Calculated properties

[GFN1-xTB (tight binding)] In5As4Sb [I-4], +2.4% shear strain between [001] and [110]: lowest optical phonon at the zone centre (negative if imaginary) = 23.54 cm⁻¹
[vdW-DF3-opt1] Cr3Si-type Nb3Rh: energy of formation = -0.28 eV/atom
[AM05] Ru-Rh-Sn compound Ru3RhSn8 [No. 89], (100) biaxial strain, ε = +1%: density of states within about 0.4 eV of the Fermi level = 0.574 states/eV per atom
[r²SCAN] Zr-Ti-V compound ZrTiV10 [No. 12]: density of states within about 0.4 eV of the Fermi level = 1.573 states/eV per atom